DFT results

## CuCdAlTe3 (Cm)
r2SCAN results
electronic permittivity by r2SCAN: 8.42